Calculated properties

Task: estimate the DFT (PBEsol) result for the fcc Ir(111) / 7 atomic planes of N-terminated WC-type TaN(0001) / fcc Ir(111) junction (bottom-up layer order, 16:13:16 surface meshes in the common cell, largest strain 1.8%, in-plane misorientation of close-packed rows 14° between layers 1 and 2 and 14° between layers 2 and 3, twinned electrodes) (remark: the same calculation in r2SCAN missed its lab check; an idealized interface).
Answer: Wa of the upper Ir/TaN interface 2.42 J/m2

Task: estimate the DFT (PBEsol) result for the L12 Al3Sc(111) / 1 atomic plane of rock-salt TiN(001) / L12 Al3Sc(111) junction (bottom to top, 3:10:3 surface-cell matching, strain up to 2.3%, close-packed rows parallel, leads aligned) (remark: the same calculation in r2SCAN missed its lab check; an idealized interface).
Answer: adhesion work between TiN and the top Al₃Sc 1.81 J/m2

Task: estimate the r2SCAN meta-GGA result for the bcc W(110) / C11b WSi2(110) junction (listed from the bottom up, matched at 10:4 surface cells, strained by up to 0.5%, each crystal's close-packed rows turned from the last one's by 5°) (remark: this method missed its lab check; an idealized interface).
Answer: Wad (WSi₂ on W) 4.71 J/m2

Task: estimate the RPBE result for the fcc Cu(111) / 1 atomic plane of bcc Mo(110) / fcc Cu(111) junction (listed from the bottom up, matched at 10:8:10 surface cells, strained by up to 1.1%, each crystal's close-packed rows turned from the last one's by 6° then 6°, the two leads aligned) (remark: the same calculation in r2SCAN missed its lab check; an idealized interface).
Answer: work of adhesion Wad at the Mo/upper Cu interface 3.08 J/m2

Task: estimate the DFT (PBEsol) result for the coincidence interface of Mo(110) with Si-terminated 3C-SiC(111) (surface cell ratio 6:5, misorientation 19.5°, ε1 = 2.3% and ε2 = 0.2% in SiC) (remark: the same calculation in r2SCAN missed its lab check; an idealized interface; its electronic or magnetic state is unsure).
Answer: adhesion energy 4.23 J/m2 and W_sep (each side retains its interfacial atoms) 4.69 J/m2

Task: estimate the RPBE result for the coincidence interface of tetragonal MoSi2(110) with Ti-terminated TiN(111) (surface cell ratio 4:9, misorientation 0.1°, ε1 = 0.9% and ε2 = 0.6% in TiN) (remark: the same calculation in r2SCAN missed its lab check; an idealized interface).
Answer: adhesion energy 3.77 J/m2

Q: What does RPBE give for the CsCl-type RuAl(110)–rock-salt TaN(111)–CsCl-type RuAl(110) trilayer with 7 atomic planes of Ta-terminated TaN (layers named in order from the bottom, domain matching 8:12:8 in surface cells, strain within 3%, close-packed rows offset in azimuth by 7° then 7° relative to the preceding layer) (remark: the same calculation in r2SCAN missed its lab check; an idealized interface)?
A: The adhesion work between TaN and the top RuAl is 4.45 J/m2.

Q: What does RPBE give for the bcc Mo(110) / 2 atomic planes of rock-salt TiN(001) / bcc Mo(110) junction (listed from the bottom up, matched at 7:5:7 surface cells, strained by up to 2.6%, each crystal's close-packed rows turned from the last one's by 9° then 9°) (remark: the same calculation in r2SCAN missed its lab check; an idealized interface)?
A: The Wa of the upper Mo/TiN interface is 2.11 J/m2.